Simulation summary

| Crystal | Symmetry | Case | Method | Remark | Result |
|---|---|---|---|---|---|
| BaBiCdF | P4/nmm | on the lattice of BaMgBiF | PBE0 | - | calculated minimum direct band gap 1.601 eV |
| Rb2MgCdF6 | Fm-3m | - | HSE | - | ΔHf -2.99 eV per atom |
| VPt8 | I4/mmm | - | LDA | - | calculated band-gap energy 0.00 eV |
| KCdN3O6 | R3 | - | r²SCAN | - | calculated band-gap energy 2.62 eV |
| CoInMn2N | P4/mmm | +1% biaxial strain in the (001) plane | GGA-PBEsol | - | lattice constant a 3.821 Å; lattice constant c 3.884 Å; crystallographic density Dx 8.716 g/cc; ⟨dNN⟩ 2.075 Å; smallest first-neighbour distance of manganese 1.911 Å; longest Mn bond length in the first coordination shell 1.911 Å |
| Zr2Co2Ag | P4/mbm | - | LDA | - | ΔHf -0.32 eV per atom |
| Au3CoNi3 | Imm2 | - | r²SCAN | doubtful: it includes the strain energy of another functional's geometry | ΔHf 0.14 eV per atom |
| Br6NaV | F-43m | - | PET-OMat-S (machine-learned potential) | - | cell volume per atom 34.0 Å³/atom |
| AgNiPt5 | R3m | - | GGA-PBEsol | - | average DOS within approximately ±0.2 eV of the Fermi level 1.477 states/eV per atom; spin polarisation near the Fermi level -21.11 %; maximum site-projected spin moment 0.681 Bohr magnetons |
| SnSi3Sb4S4 | P1 | - | r²SCAN+D3(BJ) | - | calculated band-gap energy 0.57 eV |
| Ca6Si5SnSr6 | P-6 | - | PBE0 | - | calculated minimum direct band gap 1.029 eV |
| ordered Cd0.125Hg0.375Mg0.5S0.25Se0.75 | Cm | +2% uniaxial strain along [010] | PET-MAD-S 1.6 (machine-learned potential) | - | E_strained − E_unstrained 1.473 meV atom⁻¹; uniaxial stress σ (positive in tension) 0.864 GPa |
| Al4NPAs2 | P-4m2 | - | MACE-MPA-0 (machine-learned potential) | doubtful: it relaxed to a cell whose proportions differ from the given one's by over 8% | ΔHf -0.55 eV per atom |
| CdK2SiTe4 | Fmm2 | +2.25% biaxial strain in the (010) plane | r²SCAN | - | cell volume per atom 34.6 Å³/atom |
| FePtAuCu | I-4m2 | - | EAM (force field) | - | modulus of rigidity (Hill average) 49.82 GPa; Hill Young's modulus EH 136.7 GPa; second-order elastic constant C11 227.8 GPa; second-order elastic constant C12 162.5 GPa; second-order elastic constant C13 160.2 GPa; second-order elastic constant C33 191.5 GPa |
| Fe6Ge4Si2Zr | P6/mmm | - | PET-OMat-S (machine-learned potential) | - | lowest zone-centre optic mode frequency (negative when imaginary) 108.0 cm^-1 |